compound  symmetry  system  method  volume [Å³ per atom]
orthorhombic PtPd3Ni2Si3  Amm2, No. 38  +1% uniaxial strain along [001]  DFT-PBEsol  13.0